DFT results

At the r²SCAN+SOC level, the (110) surface of Li2MgIn [Fm-3m] (7.0 Å film) shows a density of states within about 0.2 eV of the Fermi energy of 0.426 states/eV per atom.
At the DFT (LDA) level, the (110) surface of B2 UAs (12.2 Å thin film) shows a density of states within about 0.2 eV of the Fermi energy of 2.885 states/eV per atom, an electron spin polarization in an energy window around E_F of 76.41 % and a maximum atom-resolved spin moment of 2.383 μ_B.
According to r²SCAN+rVV10, the (100) surface of Sc4Ge2O [I4/mmm] (4.1 Å thin film) has a density of states within about 0.2 eV of the Fermi energy of 1.406 states/eV per atom.
According to r²SCAN+SOC, TiNb2Si2 [P4/mbm] has a density of states within about 0.2 eV of the Fermi energy of 0.253 states/eV per atom.
At the DFT (LDA) level, orthorhombic IrSi shows a density of states within about 0.2 eV of the Fermi energy of 0.446 states/eV per atom.
At the DFT (r2SCAN) level, a (010) film of NbW (about 11 Å thick ({100} on the underlying cubic axes), with Mo for the outermost W) shows a density of states within about 0.2 eV of the Fermi energy of 0.781 states/eV per atom.
At the r²SCAN+SOC level, ordered RuGe0.5Si0.5 [Fm-3m] shows a density of states within about 0.2 eV of the Fermi energy of 0.166 states/eV per atom and an average electron speed at the Fermi level of 8.871 10⁵ m/s.
According to DFT (PBEsol), the (001) surface of FePt2Ni6 [C2/m] (21.6 Å thin film) has a density of states within about 0.2 eV of the Fermi energy of 1.225 states/eV per atom, an electron spin polarization in an energy window around E_F of -56.92 % and a maximum atom-resolved spin moment of 2.876 μ_B.
At the hybrid DFT (HSE06) level, Ni3Ga2Al [P-3m1] shows a density of states within about 0.2 eV of the Fermi energy of 0.301 states/eV per atom.
According to DFT (PBEsol), the (110) surface of Ti3Te4 [C2/m] (7.1 Å thin film) has a density of states within about 0.2 eV of the Fermi energy of 0.960 states/eV per atom.
According to DFT (r2SCAN), the (10-11) surface of GeSb2Te4 [R-3m] (3.7 Å thin film) has a density of states within about 0.2 eV of the Fermi energy of 0.505 states/eV per atom.
At the TASK level, the (100) surface of BaAl2Sn2 [I4/mmm] (4.7 Å thin film) (remark: doubtful) shows a density of states within about 0.2 eV of the Fermi energy of 0.269 states/eV per atom.